When LuRhF₆ [R-3] is calculated with r2SCAN meta-GGA, the mean electronic relative permittivity is 2.642 and the long-wavelength refractive index (mean over directions) is 1.625.
When MgK₂ZnH₅F [I4mm] is calculated with r2SCAN+D4, the mean electronic relative permittivity is 3.556 and the long-wavelength refractive index (mean over directions) is 1.886.
We ran r2SCAN meta-GGA on RbKNaF₃ [Imm2] and found that its mean electronic relative permittivity is 1.915 and its long-wavelength refractive index (mean over directions) is 1.384.
When YInW₂O₈ [P-3m1] is calculated with DFT (PBEsol), the mean electronic relative permittivity is 3.394, the long-wavelength refractive index (mean over directions) is 1.842 and the birefringence (extraordinary less ordinary index) is -0.081.
When CsK₄CuO₂Se [P4/mmm] (ε_[001] = -1.5%, uniaxial) is calculated with DFT (PBEsol) (remark: doubtful), the mean electronic relative permittivity is 3.487 and the long-wavelength refractive index (mean over directions) is 1.867.
When ordered ZnS₀.₅Se₀.₂₅Te₀.₂₅ [I-42m] is calculated with DFT (PBEsol) (remark: doubtful), the mean electronic relative permittivity is 7.261 and the long-wavelength refractive index (mean over directions) is 2.695.
We ran r2SCAN+D3(BJ)-ATM on SrS₂O₆ [R3] and found that its mean electronic relative permittivity is 2.140, its long-wavelength refractive index (mean over directions) is 1.463 and its birefringence (extraordinary less ordinary index) is -0.017.
In the lab, AlN (P63mc) shows an electronic permittivity of 4.6 and a refractive index of 2.1 (infrared). We ran r2SCAN+D3(BJ)-ATM on B1 AlN and found that its mean electronic relative permittivity is 4.730, its long-wavelength refractive index (mean over directions) is 2.175 and its birefringence (extraordinary less ordinary index) is 0.000.
When InAsO₄ [I4₁/amd] is calculated with DFT-LDA, the mean electronic relative permittivity is 4.030, the long-wavelength refractive index (mean over directions) is 2.007 and the birefringence (extraordinary less ordinary index) is 0.130.
We ran DFT-LDA on SrO₂ [Cmcm] (+2.25% strain along the [001] axis, no transverse cell relaxation) and found that its mean electronic relative permittivity is 2.871 and its long-wavelength refractive index (mean over directions) is 1.694.
When CdAlSbSe [R3m] is calculated with r2SCAN meta-GGA (remark: doubtful), the mean electronic relative permittivity is 8.200 and the long-wavelength refractive index (mean over directions) is 2.864.
When SrSnO3 [Pm-3m] (at 10 GPa) is calculated with HLE16, the mean electronic relative permittivity is 3.540, the long-wavelength refractive index (mean over directions) is 1.881 and the birefringence (extraordinary less ordinary index) is 0.000.
We ran DFT (PBEsol) on ScBa₂TaO₆ [Amm2] (remark: doubtful) and found that its mean electronic relative permittivity is 5.129 and its long-wavelength refractive index (mean over directions) is 2.265.
We ran DFT (PBEsol) on Mg2Cd3HgS6 [P3m1] (remark: doubtful) and found that its mean electronic relative permittivity is 6.114, its mean lattice thermal conductivity at 300 K is 4.343 W/(m K), its lattice thermal conductivity across the c axis at 300 K is 5.574 W/(m K), its lattice thermal conductivity along the c axis at 300 K is 1.882 W/(m K), its mean lattice thermal conductivity at 300 K with a single isotope of each element is 4.468 W/(m K) and its long-wavelength refractive index (mean over directions) is 2.473.
We ran r2SCAN+D3(BJ)-ATM on Li₂MgBr₄ [Cmmm] and found that its mean electronic relative permittivity is 3.201 and its long-wavelength refractive index (mean over directions) is 1.789.
When La3CuO6 [P2/m] is calculated with r2SCAN+D3(BJ), the mean electronic relative permittivity is 5.305 and the long-wavelength refractive index (mean over directions) is 2.303.
When Sr₂HgO₂Cl₂ [C2/m] is calculated with r2SCAN+D3(BJ), the mean electronic relative permittivity is 3.321 and the long-wavelength refractive index (mean over directions) is 1.823.
We ran DFT (PBEsol) on ordered Ag₂ZnSiSe₁.₅S₂.₅ [P1] (ε_[100] = +4.5%, uniaxial) (remark: doubtful) and found that its mean electronic relative permittivity is 7.432 and its long-wavelength refractive index (mean over directions) is 2.726.
When ordered Al₀.₅Ga₁.₅S₂Te [Cm] is calculated with r2SCAN meta-GGA, the mean electronic relative permittivity is 5.670 and the long-wavelength refractive index (mean over directions) is 2.381.
When CaY₂O₄ [Cmcm] is calculated with DFT (PBEsol), the mean electronic relative permittivity is 4.215 and the long-wavelength refractive index (mean over directions) is 2.053.
When CsRbTl2Hg2S4 [P2] (+1% biaxial strain in the (001) plane) is calculated with r2SCAN+D4, the mean electronic relative permittivity is 4.769 and the long-wavelength refractive index (mean over directions) is 2.184.
We ran r2SCAN meta-GGA on Ba₂ScNaO₄ [P4/mmm] (remark: doubtful) and found that its mean electronic relative permittivity is 4.191 and its long-wavelength refractive index (mean over directions) is 2.047.
In the lab, Y2O3 (C2/m) shows a refractive index of 1.97 (B, at 589 nm). In the lab, Y2O3 (Ia-3) shows an electronic permittivity of 3.64. When monoclinic Y2O3 [C2/m] is calculated with EV93, the mean electronic relative permittivity is 4.214 and the long-wavelength refractive index (mean over directions) is 2.053.
We ran DFT (PBEsol) on KRhS2 [P-3m1] (remark: doubtful) and found that its mean electronic relative permittivity is 9.897 and its long-wavelength refractive index (mean over directions) is 3.146.